{"compound": "4H-SiC", "space_group": "P63mc", "system": "Mo on Si's site, 4H polytype, charge -1, spin 3/2, on the quasi-cubic site of Si, about Cs symmetry, nucleus: Mo with 4 C at 2.05 to 2.09 Å, part of the defect and with the most spin", "method": "HSE06", "remark": "not checked against measurements", "quadrupole coupling eQVzz/h of ⁹⁵Mo [MHz]": 7.59, "field-gradient asymmetry η": 0.39}